Computed values

Formula	Symmetry	Case	Method	Remark	Result
CaAg2Ga (10-10)	R-3m	3.9 Å thick film	DFT-r2SCAN	-	E_vac − E_F 3.30 eV
BaAs3 (010)	P2_1/c	7.8 Å thick film	DFT-r2SCAN	-	average nearest-neighbor distance 2.639 Å; vertical distance between the film's topmost and bottommost nuclei 7.544 Å; smallest interatomic separation 2.379 Å
Li4NpO5	I4/m	neutral lithium self-interstitial, relative to the pure elements, supercell of 30 atoms	DFT-HSE06	doubtful: it includes the strain energy of another functional's geometry	defect formation energy -0.60 eV
Ba2PtCuZn6	R-3m	cadmium at the zinc position, 1 of 18 replaced	DFT-PBEsol	-	substitution energy 0.12 eV
LiBaBi	P6_3/mmc	-	vdW-DF-cx	-	incompressibility 29 GPa
V2MoRu3	P4/mmm	neutral vacancy on the molybdenum sublattice, supercell size: 24 atoms	DFT-r2SCAN	-	electronic DOS in a window of about ±0.4 eV centered on the Fermi energy 0.987 states/eV per atom
In4GaAl2As7	Cm	neutral vacancy on the arsenic sublattice (site 4 of 7), relative to the pure elements, supercell of 42 atoms	DFT-PBEsol	doubtful	defect formation energy 2.48 eV
KOsF6 (11-20)	R-3	3.8 Å thick film	vdW-DF-C09	-	specific surface energy 0.25 J/m²
HfGeO4	P4/nbm	scandium at the hafnium position, 1 of 8 replaced	DFT (LDA)	-	net spin magnetic moment per cell 0.953 μB; maximum site-projected spin moment 0.041 μB
NbRhAu (110)	I4mm	11.9 Å thick film	DFT-r2SCAN	-	specific surface energy 1.61 J/m²
W3Mo	C2/m	lead at the molybdenum position, 1 of 8 replaced	DFT-r2SCAN	-	a-axis length 10.54 Å; b-axis lattice constant 8.987 Å; lattice constant c 2.753 Å; average distance from the dopant site to its 8 nearest neighbors 2.836 Å; volumetric strain based on volume per atom 1.235 %
BaSnPbTe3	C2/m	-	PET-MAD-S 1.6 (machine-learned potential)	-	ΔE_f -0.95 eV/atom
ScRh4Ga3	Pmmm	neutral C interstitial, 32-atom cell, from the pure elements	r2SCAN+rVV10+SOC	doubtful: it includes the strain energy of another functional's geometry	defect formation energy 3.42 eV
Mg3In2Ge3N8	P-4	aluminum at the germanium position (site 2 of 2), 1 of 6 replaced	rev-vdW-DF2	doubtful	net spin magnetic moment per cell 0.438 μB; maximum site-projected spin moment 0.073 μB
ZrPd5As	P4/mmm	neutral vacancy on the arsenic sublattice, relative to the pure elements, supercell of 28 atoms	r2SCAN+D3(BJ)	-	defect formation energy 1.43 eV
CaCuO2	Cmcm	neutral vacancy on the copper sublattice, relative to the pure elements, supercell of 32 atoms	DFT-HSE06	doubtful: it includes the strain energy of another functional's geometry	defect formation energy 0.65 eV
LaYPt4Ni6	Immm	-	r2SCAN+rVV10	-	net spin moment 0.32 μ_B/atom
ZrS	P4/nmm	-	DFT-r2SCAN	-	electronic DOS in a window of about ±0.4 eV centered on the Fermi energy 0.586 states/eV per atom
Zr2WMoS8	Pmm2	phosphorus at the sulfur position (next to 2 Mo and 1 Zr), 1 of 16 replaced	rVV10	-	substitution energy 1.62 eV
Y4InSe3	I4/mmm	-	PET-MAD-S 1.6 (machine-learned potential)	-	elastic tensor component C44 21.59 GPa; Poisson's ratio (Voigt–Reuss–Hill average) 0.291; speed of sound (longitudinal, polycrystalline) 4.596 km/s; transverse sound velocity v_t of the polycrystalline aggregate 2.493 km/s; Debye characteristic temperature from elastic data 279.7 K
CaOCl	C2/m	-	r2SCAN+D3(BJ)	-	ΔE_f -2.49 eV/atom
Ba4Sr2O5N	P1	pair in the middle configuration	DFT-HSE06	-	theoretical gap between the highest occupied and lowest unoccupied levels 1.681 eV; net spin magnetic moment per cell 2 μB; maximum site-projected spin moment 0.883 μB
KBaVF6	P3m1	neutral vacancy on the fluorine sublattice (site 1 of 2), supercell size: 27 atoms	r2SCAN+D3(BJ)	-	net spin magnetic moment per cell 7 μB; maximum site-projected spin moment 2.008 μB
Bi4Ge3O12	I-43d	ruthenium at the bismuth position, 1 of 8 replaced	DFT-PBEsol	-	net spin magnetic moment per cell 1 μB; maximum site-projected spin moment 0.631 μB
Nb2Rh3Zn	P4/mmm	-	v2-sregTM	-	electronic DOS in a window of about ±0.2 eV centered on the Fermi energy 0.809 states/eV per atom
SrPd2Ga	P63/mmc	neutral H interstitial, 32-atom cell, from the pure elements	DFT-r2SCAN	-	defect formation energy -0.49 eV
Rb2PdO2	Cmc2_1	barium at the rubidium position (4-fold site), 1 of 12 replaced	DFT-HSE06	-	theoretical largest eigenvalue gap in the neighborhood of the Fermi level 1.460 eV; theoretical gap between the highest occupied and lowest unoccupied levels 1.010 eV; net spin magnetic moment per cell 1 μB; maximum site-projected spin moment 0.388 μB
Cd2Zn2S3Te	Pm	neutral vacancy on the cadmium sublattice (next to 4 S), supercell size: 32 atoms	DFT-r2SCAN	-	avg. 1NN radial relaxation around the defect (+ outward, − inward) -0.066 Å; greatest distance moved by any host atom 0.167 Å
ZrPdIn5	P4/mmm	nickel at the palladium position, 1 of 4 replaced	DFT (LDA)	-	electronic DOS in a window of about ±0.4 eV centered on the Fermi energy 0.506 states/eV per atom
Ga3AlN3P	R3m	-	r2SCAN+SOC	-	ΔE_f -0.57 eV/atom
AuAsTe (001)	P2_1/c	12.9 Å thick film	DFT-HSE06	-	theoretical E_g 0.00 eV
ZrPdIn2	P4/mmm	gallium at the indium position, 1 of 16 replaced	DFT-PBEsol	-	electronic DOS in a window of about ±0.4 eV centered on the Fermi energy 0.447 states/eV per atom